DFT results

## manganese vanadium oxide (MnVO4) in No. 74
Boltzmann equation in r2SCAN+U results
wave-like tunneling fraction of the lattice thermal conductivity at room temperature from the Boltzmann transport equation with r2SCAN+U: 3.82 %
mean relative phonon linewidth at room temperature (BTE, r2SCAN+U): 1.81 %

## tin vanadium oxide (SnVO4) in No. 65
Boltzmann equation in r2SCAN+U results
wave-like tunneling fraction of the lattice thermal conductivity at room temperature from the Boltzmann transport equation with r2SCAN+U: 2.00 %
mean relative phonon linewidth at room temperature (BTE, r2SCAN+U): 1.70 %

## CaMnO3 in Pnma
Boltzmann equation in r2SCAN+U results
wave-like tunneling fraction of the lattice thermal conductivity at room temperature from the Boltzmann transport equation with r2SCAN+U: 7.58 %
mean relative phonon linewidth at room temperature (BTE, r2SCAN+U): 1.63 %

## neptunium titanium oxide (NpTi2O6) in No. 12
Boltzmann equation in r2SCAN+U results
wave-like tunneling fraction of the lattice thermal conductivity at room temperature from the Boltzmann transport equation with r2SCAN+U: 6.00 %
mean relative phonon linewidth at room temperature (BTE, r2SCAN+U): 2.59 %

## platinum vanadium oxide (PtVO4) in No. 109
Boltzmann equation in r2SCAN+U results
wave-like tunneling fraction of the lattice thermal conductivity at room temperature from the Boltzmann transport equation with r2SCAN+U: 2.00 %
mean relative phonon linewidth at room temperature (BTE, r2SCAN+U): 1.00 %

## chromium vanadium molybdenum oxide (CrVMoO7) in No. 2
Boltzmann equation in r2SCAN+U results
wave-like tunneling fraction of the lattice thermal conductivity at room temperature from the Boltzmann transport equation with r2SCAN+U: 18.19 %
mode-averaged phonon linewidth normalized by frequency at room temperature in r2SCAN with a Hubbard U correction: 2.9 %

## Cu11V6O26 in P-1
Boltzmann equation in r2SCAN+U results
wave-like tunneling fraction of the lattice thermal conductivity at room temperature from the Boltzmann transport equation with r2SCAN+U: 33.00 %
mode-averaged phonon linewidth normalized by frequency at room temperature in r2SCAN with a Hubbard U correction: 3.9 %

## silver nickel fluoride (AgNiF5) in No. 15
Boltzmann equation in r2SCAN+U results
wave-like tunneling fraction of the lattice thermal conductivity at room temperature from the Boltzmann transport equation with r2SCAN+U: 23.15 %
mode-averaged phonon linewidth normalized by frequency at room temperature in r2SCAN with a Hubbard U correction: 5.9 %

## LiV(HPO4)(PO4) in No. 7
Boltzmann equation in r2SCAN+U results
wave-like tunneling fraction of the lattice thermal conductivity at room temperature from the Boltzmann transport equation with r2SCAN+U: 14.00 %
lattice thermal conductivity anisotropy κ_max/κ_min at room temperature (r2SCAN+U, BTE): 1.45
mean relative phonon linewidth at room temperature (BTE, r2SCAN+U): 2.40 %

## In2V2O7 in C2/m
Boltzmann equation in r2SCAN+U results
wave-like tunneling fraction of the lattice thermal conductivity at room temperature from the Boltzmann transport equation with r2SCAN+U: 11.52 %
mean relative phonon linewidth at room temperature (BTE, r2SCAN+U): 3.70 %

## yttrium manganese iron oxide (Y2MnFeO6) in No. 14
Boltzmann equation in r2SCAN+U results
wave-like tunneling fraction of the lattice thermal conductivity at room temperature from the Boltzmann transport equation with r2SCAN+U: 15.00 %
mean relative phonon linewidth at room temperature (BTE, r2SCAN+U): 2.90 %

## Ni2FeTi3(PO4)6 in R3
Boltzmann equation in r2SCAN+U results
wave-like tunneling fraction of the lattice thermal conductivity at room temperature from the Boltzmann transport equation with r2SCAN+U: 28.20 %
mean relative phonon linewidth at room temperature (BTE, r2SCAN+U): 2.83 %

## RaCu(PO4)F in No. 19
Boltzmann equation in r2SCAN+U results
wave-like tunneling fraction of the lattice thermal conductivity at room temperature from the Boltzmann transport equation with r2SCAN+U: 16.00 %
mode-averaged phonon linewidth normalized by frequency at room temperature in r2SCAN with a Hubbard U correction: 3.1 %

## Ni4V2O9 in P-3c1
Boltzmann equation in r2SCAN+U results
wave-like tunneling fraction of the lattice thermal conductivity at room temperature from the Boltzmann transport equation with r2SCAN+U: 11.29 %
mean relative phonon linewidth at room temperature (BTE, r2SCAN+U): 2.49 %

## CuNb2O6 in Pbcn
Boltzmann equation in r2SCAN+U results
wave-like tunneling fraction of the lattice thermal conductivity at room temperature from the Boltzmann transport equation with r2SCAN+U: 14.39 %
mean relative phonon linewidth at room temperature (BTE, r2SCAN+U): 1.99 %

## tungsten molybdenum oxide (WMoO4) in No. 65
Boltzmann equation in r2SCAN+U results
wave-like tunneling fraction of the lattice thermal conductivity at room temperature from the Boltzmann transport equation with r2SCAN+U: 0.56 %
mode-averaged phonon linewidth normalized by frequency at room temperature in r2SCAN with a Hubbard U correction: 0.9 %

## beryllium gallium oxide (BeGa2O4) in No. 62
Boltzmann equation in r2SCAN+U results
wave-like tunneling fraction of the lattice thermal conductivity at room temperature from the Boltzmann transport equation with r2SCAN+U: 5.02 %
lattice thermal conductivity anisotropy κ_max/κ_min at room temperature (r2SCAN+U, BTE): 1.94
lattice thermal conductivity along the least conductive direction at room temperature (r2SCAN+U): 7.30 W/m·K
mean relative phonon linewidth at room temperature (BTE, r2SCAN+U): 1.57 %
average lattice thermal conductivity at room temperature from the Boltzmann transport equation with r2SCAN+U: 10.76 W/m·K

## VSiO3 in No. 15
Boltzmann equation in r2SCAN+U results
wave-like tunneling fraction of the lattice thermal conductivity at room temperature from the Boltzmann transport equation with r2SCAN+U: 1.84 %
mode-averaged phonon linewidth normalized by frequency at room temperature in r2SCAN with a Hubbard U correction: 0.7 %

## copper titanium oxide (Cu6TiO8) in No. 97
Boltzmann equation in r2SCAN+U results
wave-like tunneling fraction of the lattice thermal conductivity at room temperature from the Boltzmann transport equation with r2SCAN+U: 6.47 %
mean relative phonon linewidth at room temperature (BTE, r2SCAN+U): 2.43 %

## SrCaNi(PO4)2 in No. 2
Boltzmann equation in r2SCAN+U results
wave-like tunneling fraction of the lattice thermal conductivity at room temperature from the Boltzmann transport equation with r2SCAN+U: 22.00 %
mean relative phonon linewidth at room temperature (BTE, r2SCAN+U): 3.20 %

## magnesium tin oxide (Mg2Sn3O8) in No. 186
Boltzmann equation in r2SCAN+U results
wave-like tunneling fraction of the lattice thermal conductivity at room temperature from the Boltzmann transport equation with r2SCAN+U: 3.18 %
κ_lat anisotropy (most conductive over least conductive direction) at room temperature calculated with r2SCAN+U: 1.95
lattice thermal conductivity along the least conductive direction at room temperature (r2SCAN+U): 7.28 W/m·K
mode-averaged phonon linewidth normalized by frequency at room temperature in r2SCAN with a Hubbard U correction: 1.3 %
average lattice thermal conductivity at room temperature from the Boltzmann transport equation with r2SCAN+U: 11.91 W/m·K

## calcium vanadium oxide (CaV2O5) in No. 59
Boltzmann equation in r2SCAN+U results
wave-like tunneling fraction of the lattice thermal conductivity at room temperature from the Boltzmann transport equation with r2SCAN+U: 4.69 %
mean relative phonon linewidth at room temperature (BTE, r2SCAN+U): 1.57 %

## double perovskite Ca2NiWO6
Boltzmann equation in r2SCAN+U results
wave-like tunneling fraction of the lattice thermal conductivity at room temperature from the Boltzmann transport equation with r2SCAN+U: 9.39 %
mean relative phonon linewidth at room temperature (BTE, r2SCAN+U): 2.10 %

## SrV2(AsO4)2F2 in No. 1
Boltzmann equation in r2SCAN+U results
wave-like tunneling fraction of the lattice thermal conductivity at room temperature from the Boltzmann transport equation with r2SCAN+U: 11.17 %
mean relative phonon linewidth at room temperature (BTE, r2SCAN+U): 1.97 %

## Ruddlesden-Popper Sr3Fe2O6
Boltzmann equation in r2SCAN+U results
wave-like tunneling fraction of the lattice thermal conductivity at room temperature from the Boltzmann transport equation with r2SCAN+U: 8.33 %
mean relative phonon linewidth at room temperature (BTE, r2SCAN+U): 2.75 %

## LaBi3Ni4O12 in P1
Boltzmann equation in r2SCAN+U results
wave-like tunneling fraction of the lattice thermal conductivity at room temperature from the Boltzmann transport equation with r2SCAN+U: 20.35 %
mean relative phonon linewidth at room temperature (BTE, r2SCAN+U): 2.81 %

## strontium metavanadate in No. 62
Boltzmann equation in r2SCAN+U results
wave-like tunneling fraction of the lattice thermal conductivity at room temperature from the Boltzmann transport equation with r2SCAN+U: 12.79 %
lattice thermal conductivity anisotropy κ_max/κ_min at room temperature (r2SCAN+U, BTE): 3.76
lattice thermal conductivity along the least conductive direction at room temperature (BTE, r2SCAN+U): 1.75 W/m·K
mean relative phonon linewidth at room temperature (BTE, r2SCAN+U): 2.28 %
average lattice thermal conductivity at room temperature (r2SCAN+U): 3.54 W/m·K

## α-cupric iodate
Boltzmann equation in r2SCAN+U results
wave-like tunneling fraction of the lattice thermal conductivity at room temperature from the Boltzmann transport equation with r2SCAN+U: 20.51 %
mode-averaged phonon linewidth normalized by frequency at room temperature in r2SCAN with a Hubbard U correction: 3.5 %

## nickel vanadium oxide (NiVO3) in No. 2
Boltzmann equation in r2SCAN+U results
wave-like tunneling fraction of the lattice thermal conductivity at room temperature from the Boltzmann transport equation with r2SCAN+U: 3.26 %
mean relative phonon linewidth at room temperature (BTE, r2SCAN+U): 1.83 %

## manganese oxide (Mn5O8) in No. 12
Boltzmann equation in r2SCAN+U results
wave-like tunneling fraction of the lattice thermal conductivity at room temperature from the Boltzmann transport equation with r2SCAN+U: 2.39 %
mode-averaged phonon linewidth normalized by frequency at room temperature in r2SCAN with a Hubbard U correction: 1.0 %

## GaCr(BO3)2 in No. 148
Boltzmann equation in r2SCAN+U results
wave-like tunneling fraction of the lattice thermal conductivity at room temperature from the Boltzmann transport equation with r2SCAN+U: 1.24 %
mean relative phonon linewidth at room temperature (BTE, r2SCAN+U): 0.79 %

## sodium copper oxide (Na4CuO3) in No. 9
Boltzmann equation in r2SCAN+U results
wave-like tunneling fraction of the lattice thermal conductivity at room temperature from the Boltzmann transport equation with r2SCAN+U: 51.06 %
mean relative phonon linewidth at room temperature (BTE, r2SCAN+U): 7.46 %